{"compound": "HfOsAs", "space_group": "P31m, #157", "system": "neutral osmium vacancy, 27-atom supercell, referenced to the pure elements", "method": "r2SCAN", "remark": "doubtful: it includes the strain energy of another functional's geometry", "E_f [eV]": -0.11}
{"compound": "IrSbAs", "space_group": "P2₁/c, #14", "method": "r2SCAN", "shortest interatomic contact [Å]": 2.459}